Calculated properties

We ran r²SCAN+U on Cs3Hg2NiF9 in P-3m1 and found that its quadrupole coupling size (Ni) is 0.109 MHz and its highest NQR line (Ni) is 0.055 MHz.
When Ba3Sr2Ga2 in C2/m is calculated with DFT-r2SCAN, the quadrupole coupling size (Ga) is 29.8 MHz and the highest NQR line (Ga) is 15.9 MHz.
When NiPd8Cu2 in C2/m is calculated with DFT-r2SCAN, the quadrupole coupling size (Cu) is 3.49 MHz and the highest NQR line (Cu) is 1.85 MHz.
We ran DFT-r2SCAN on Pd2AuAl3 in P4/mmm and found that its quadrupole coupling size (Au) is 50.2 MHz and its highest NQR line (Au) is 25.1 MHz.
We ran DFT-r2SCAN on BaAu4In2 in I4/mcm and found that its quadrupole coupling size (Au) is 186 MHz and its highest NQR line (Au) is 104 MHz.
When Sr2HgF6 in Immm is calculated with DFT-r2SCAN, the quadrupole coupling size (Hg) is 10.4 MHz and the highest NQR line (Hg) is 5.86 MHz.
We ran DFT-r2SCAN on K3BiHg2O6 in C2/m and found that its quadrupole coupling size (Hg) is 515 MHz and its highest NQR line (Hg) is 259 MHz.
We ran DFT-r2SCAN on NaSr2AmTi4O12 in P-42m and found that its quadrupole coupling size (Ti) is 9.56 MHz and its highest NQR line (Ti) is 1.99 MHz.